{"formula": "amorphous In-Ga-Zn-O (In:Ga:Zn = 4:2:3)", "case": "O atom (bonded to 2 In and 1 Ga; 3.27 Å from the defect) at an O vacancy (charge +2; the missing O was bonded to 2 In and 1 Ga; nearest metals In at 2.3 Å, In at 2.3 Å, Ga at 2.4 Å, Zn at 2.6 Å and Zn at 3.4 Å)", "xc": "LAK on r²SCAN geometries", "remark": "such values missed their lab check; a learned potential made the glass", "¹⁷O quadrupole coupling constant (C_Q) [MHz]": 5.10}